Computed values

When Eu4AgAs (space group Cmmm) is calculated with rVV10, the bulk modulus is 28 GPa.